Computed values

A sheet of FeI2 in P-3m1 (1 layer) was studied in DFT-LDA, where its work function equals 5.14 eV.
the (11-20) trigonal VBGe2 surface in P3m1 (film 7.2 angstroms in thickness) was studied in optB86b-vdW, where its work function equals 4.78 eV.
the (111) cubic Rb2SbCl6 surface in Fm-3m (film 17.5 angstroms in thickness) was studied in optB88-vdW, where its work function equals 5.51 eV.
Within HSE06 hybrid DFT, a 2D sheet of ordered B2CTe0.5Se0.5 (remark: doubtful) is found to have a work function of 2.94 eV.